DFT results

Crystal	System	Method	E_⊥(C) at t = 3.64 fs [eV]	E_⊥(C) at t = 7.17 fs [eV]	E_⊥(C) at t = 10.47 fs [eV]	E_⊥(C) at t = 14.91 fs [eV]	E_⊥(C) at t = 20.56 fs [eV]	E_⊥(C) at t = 26.66 fs [eV]
H-terminated 4H-SiC(0001) with one H bonded to every topmost Si	recoil ejection of C from the surface, initial kinetic energy 19.69 eV on the C atom 2.10 Å beneath the highest atom (C-Si bonds to the surface: 4), velocity 25° from the outward normal at a random open azimuth, 0.98 nm² cell, 0 K, one trajectory	r2SCAN molecular dynamics	13.87	11.56	9.60	6.98	4.52	2.81